First-principles data

Calculations on Pd1 Y6 Zn5 (Immm) with r²SCAN yield an elastic constant C11 of 126 GPa, an elastic constant C12 of 50.1 GPa, an elastic constant C13 of 33.2 GPa, an elastic constant C22 of 108 GPa, an elastic constant C23 of 50.8 GPa and an elastic constant C33 of 126 GPa.
With r²SCAN, we obtain for Mn2 Pd8 Ta1 (C2/m) a magnitude of the Mn quadrupole coupling constant of 10.7 MHz and a position of the highest-frequency peak in the manganese NQR spectrum of 2.85 MHz.
With r²SCAN, we obtain for Cu1 Ga1 (C2/m) a Bader volume averaged over Cu sites of 12.7 Å^3 and a Bader volume averaged over Ga sites of 15.1 Å^3.
With r²SCAN, we obtain for In1 Mn5 Pd6 (P2/m) a D(EF) of 0.43 per eV per atom.
With r2SCAN+rVV10, we obtain for the 121Sb Mössbauer spectrum of In1 Mg2 Sb2 (P-3m1) an isomer shift (IS) at the Sb site relative to InSb of 0.54 mm/s, a quadrupole coupling eQV_zz at the Sb site of -1.73 mm/s, an electric field gradient (EFG) Vzz at antimony nuclei of 3.95 ×10²¹ V/m² and a η of the EFG at Sb of 0.00.
Calculations on Ge1 I6 Sn2 (P-31m) with r2SCAN+rVV10 yield a Bader volume averaged over Sn sites of 24.9 Å^3, a Bader volume averaged over Ge sites of 19.6 Å^3 and a Bader volume averaged over I sites of 46.8 Å^3.
Calculations on Ag2 Al1 Ba1 S4 (I222) with r²SCAN yield a real part ε1 of the complex permittivity for 633 nm light of 3.4 and an imaginary part of the dielectric function at 633 nm of 2.1.
With r²SCAN, we obtain for C1 Fe2 Ga2 Sc2 (C2/m) a Ga 4p electron count per atom (filled states) of 2.6, an occupied Ga 4p band centre relative to EF of -2.72 eV, a C 2p electron count per atom (filled states) of 3.5 and an occupied C 2p band centre relative to EF of -3.59 eV.